We ran r²SCAN on monoclinic La$_{2}$B$_{8}$O$_{15}$ in P2/c and found that its distance to the next valence band is 0.13 eV.
When AgBi2CuSe4 in Pmn21 is calculated with r2SCAN+rVV10, the energy above hull is 136 meV/atom, the cohesive energy is 3.10 eV/atom, the density is 6.57 g/cm³ and the formation energy with spin-orbit coupling is -0.152 eV/atom.